Calculated properties

Q: What does transition-state theory on optB88-vdW//r²SCAN+rVV10 give for HfCl4 adsorbed on a full inhibitor layer of butanethiol (bound by BuSH → C4H9S* + ½ H2; 5.7 per nm²) on Ru(0001), with a quarter layer of O in hcp hollows (2×2) (1.76 nm² cell) (remark: not checked against measurements; with estimated vibrations)?
A: The log10 of the molecular desorption rate constant in s⁻¹ at 150 °C is 12.5.

Q: What does transition-state theory on optB88-vdW//r²SCAN+rVV10 give for the reaction [C8H17S]* + Hf(NMe2)4 → NMe2* + [C8H17S]Hf(NMe2)3 (Hf(NMe2)4 = tetrakis(dimethylamido)hafnium) at a full inhibitor layer of 1-octanethiol (bound by OctSH → C8H17S* + ½ H2; 6.1 per nm²), less one molecule per cell, on clean tungsten (110) surface (cell footprint 1.48 nm², gas pressure set to 10 Pa) (remark: not checked against measurements; an inhibitor lifts off the surface, over an unknown barrier; from a constrained structure, not a true saddle; with estimated vibrations)?
A: The log10 of the surface reaction rate constant relative to the adsorbed state, k in s⁻¹, T = 250 °C is -53.7.

Task: estimate the r²SCAN+rVV10 result for the reaction F* + Hf(NMe2)4 → NMe2* + HfF(NMe2)3 (Hf(NMe2)4 = tetrakis(dimethylamido)hafnium) on TiN(111) surface with 1 ML of F at the lattice positions of the next N layer (0.93 nm² of surface per supercell) (remark: crowded by its periodic images; the saddle may be that of another motion).
Answer: Bader charge of the reacting F atom at the transition state -0.77 e, Bader charge of the reacting Hf atom at the transition state 2.48 e and Bader charge of the reacting N atom at the transition state -1.13 e

Task: estimate the r²SCAN+rVV10 result for the reaction O-H* + Mo(MeCp)(CO)2(NO) → O-Mo(CO)2(NO)* + MeCpH (Mo(MeCp)(CO)2(NO) = dicarbonyl(methylcyclopentadienyl)(nitrosyl)molybdenum) at a full inhibitor layer of (dimethylamino)trimethylsilane (bound by SiMe3(NMe2) + H* → SiC3H9* + C2H7N; 2.8 per nm²), less one molecule per cell, on amorphous SiO2 with 4.1 OH per nm² (1.45 nm² cell) (remark: not checked against measurements; includes a rearrangement of the surface; one patch of a glass that a learned potential made; the slab has a lower form).
Answer: reaction energy with the products still adsorbed, referenced to the separated reactants 0.04 eV